Computed values

optPBE-vdW gives the (101) surface of Ti5MoRu4 [P4/mmm] (12.0 Å film) (remark: doubtful: it includes the strain energy of another functional's geometry) a specific surface energy of 2.84 J m-2.
DFT-PBEsol gives Ca3Y3P3Te2S [Cm] a mean atomic volume of 25.1 A^3/atom.
HSE12 predicts that SrO3(100) surface [Aea2] (film thickness 8.8 Å) has a theoretical energy band gap of 4.76 eV.
DFT-HSE06 gives substitutional vanadium on the zirconium site in ZrPdSi [Pnma] (substituted fraction x = 1/8) a ΔE_sub of 1.59 eV.